crystal  symmetry  method  Js [T]  spin polarization ratio at the Fermi level [%]  experiment
Heusler Co2SnZr  #225  DFT (r2SCAN)  0.38  100  saturation moment per atom 0.453 μB (Heusler)